At the PBEsol on r²SCAN+rVV10 geometries level, perovskite SrZrO3 with 1 V_Sr + 1 V_O per 8 f.u. (lowest-energy configuration found, zero stress, space group Pm, pseudocubic axes with a ≤ b ≤ c) (remark: not checked against measurements) shows a mean Born effective charge of O along a of -2.79 e, a mean Born effective charge of O along b of -2.82 e and a mean Born effective charge of O along c of -2.63 e.